Crystal; Space group; Case; Method; Remark; Result
elementary step MoO2Cl2* → MoOCl2* + O* on the Si termination of Mo3Si(110) at 7.4 nm⁻² Cl precoverage; -; 1.35 nm² cell; harmonic transition-state theory on r2SCAN+rVV10//rev-vdW-DF2; "the same calculation in rev-vdW-DF2 missed its lab check on clean surfaces' barriers; the layer rearranges into a higher form than its reference, and a lower one may exist; may be too fast, as any rise to the separated fragments isn't counted"; "log10 of the rate constant of the forward reaction in s⁻¹ at 200 °C 9.2; log10 of the rate constant of the forward reaction in s⁻¹ at 300 °C 9.9; log10 of the rate constant of the forward reaction in s⁻¹ at 400 °C 10.4"
amorphous SiOₓ with x = 1.75 (modelled as Si40O70); -; reaction Si-Si + HBr → Si-Br + H-Si of one molecule with one Si-Si bond, at one 2.37 Å bond picked for a low transition state, with the attacked Si bonded to 3 O and 1 Si, and the leaving Si to 3 O and 1 Si at angles of 107°, 110° and 112° to the bond; r2SCAN+rVV10; "not checked against measurements; the glass is a bond-switching model"; energy of the pre-reaction complex relative to the gas-phase molecule and the bare glass -0.18 eV
pristine (110) facet of Ta; -; ordered monolayer of the phosphonic acid C10H6F17O3P (R-PO(OH)2 → RPO3* + H2, R = 1H,1H,2H,2H-perfluorodecyl), 3.26 molecules per nm², 1 per cell; rev-vdW-DF2; "this kind of calculation missed its lab check; such tilts were far too large"; cant angle of the chains from the surface normal 35 °
diamond cubic Si; Fd-3m; O on Si's site, net spin 1 μB at charge +1 and 0 μB at charge 0; HISS; it has rearranged away from the named sites; "configuration-coordinate difference ΔQ between the q = +1 and q = 0 equilibrium geometries 5.40 amu^½ Å; maximum ionic displacement between the +1 and 0 charge states 0.67 angstrom"
a-Al2O3 (7.2 F/nm²); -; etch step HCl(g) → Cl (on 1 Al) + H (on 1 O), with the surface's O-Al and O-Al parted (HCl splitting its H-Cl bond, starting over Al and O), 1.11 nm² cell; HSE06-D3(BJ)//r2SCAN+rVV10; "not checked against measurements; one patch of a glass that a learned potential made; the surface is metastable, as it has a lower form"; energy change on adsorption of the intact reactant (negative if bound) -0.67 eV
amorphous Ga-Zn oxide (Ga:Zn = 1:2); -; O atom (neighbours Ga at 1.83 Å (which has 4 O), Ga at 1.99 Å (5 O), Zn at 2.05 Å (4 O), Zn at 2.43 Å (5 O)), defect-free, quenched sample 6, 1 eV broadening, energy scale calibrated to ZnO's measured peak; r2SCAN with half a core hole; "such values missed their lab check; a learned potential made the glass"; "O K-edge absorption onset at a cross section of 0.25 Mb 532.14 eV; intensity-weighted mean energy of the O K-edge absorption (528–548 eV) 539.02 eV; O K-edge XAS peak position (1st of 2 peaks) 536.6 eV; energy of the 2nd of 2 peaks in the O K-edge XANES 542.1 eV"
SiH3N(CH3)2* → SiH2N(CH3)2* + H* on I-precovered, Si-terminated tetragonal MoSi2(112) (5.6 I/nm²); -; 1.24 nm² cell; rev-vdW-DF2; "this method missed its lab check on clean surfaces' barriers; the surface itself rearranges; the layer rearranges into a higher form than its reference, and a lower one may exist; the search may have missed a lower arrangement of the layer"; E_TS − E_IS, with the adsorbed reactant as initial state 0.51 eV
4-atom Fe nanocluster on the (101) face of α-cristobalite SiO2 carrying 2.4 Me3SiO groups/nm² and 2.4 OH groups/nm²; -; unreacted with the surface; GGA-PBEsol; "the same calculation in r2SCAN+rVV10 missed its lab check; may include a change of the surface itself; an atom lies within the surface; a lower flat form between the capping groups may have been missed; rests on an intact structure that is metastable against reacting with the surface; the flat form isn't level"; energy of the heaped or upright form relative to the flat-lying form -2.30 eV
polar orthorhombic hafnium dioxide; Pca21; sulfur substitutional on oxygen, on the 4a site with 3 Hf + 1 O neighbours at a mean 2.21 Å, in the growth that favours it most, with chemical potentials relative to the elements of 0 eV for S and -2.93 eV for O; r2SCAN with HSE06 band edges; "an unsure finite-size correction; not checked against measurements"; ΔE_f(q = +6) with the Fermi energy at the VBM -6.56 eV
wurtzite aluminum nitride; -; pair made of a nitrogen-site vacancy and a germanium substitutional on aluminum, charge +1, spin 1/2, about Cs symmetry, nucleus: N with 4 Al at 1.86 to 1.92 Å, 4.36 Å from the atom with the most spin, mean of 2 alike; HSE06 hybrid DFT; -; spin-up minus spin-down p occupation in the atom's PAW sphere 0.015 electrons
β-Si3N4(10-10) with 4.5 NH2 and 4.5 NH per nm²; -; "etch step (*N)2Si(OH)2 + H2O(g) → (*N)Si(OH)3 + *NH (H2O breaking the Si-N back bond; once the site has reacted with 1 H2O), 1.32 nm² cell"; r2SCAN+rVV10; -; "d(Si–O) of the new bond in the product 1.62 angstrom; d(N–H) of the new bond in the product 1.02 angstrom"
amorphous indium zinc oxide with an atomic In:Zn ratio of 5:1; -; "O atom (bonded to 2 In and 1 Zn; 2.92 Å from the defect) at an O vacancy holding two H (charge 0; as two H on metals; the missing O was bonded to 2 In and 1 Zn; nearest metals Zn at 1.9 Å, In at 2.2 Å, In at 2.4 Å, Zn at 3.2 Å and In at 3.4 Å)"; HSE06 on r2SCAN geometries; "such values missed their lab check; a learned potential made the glass; the structure isn't a minimum in HSE06; the sign means little, as η is near 1"; nuclear quadrupole coupling constant C_Q of ¹⁷O 4.73 MHz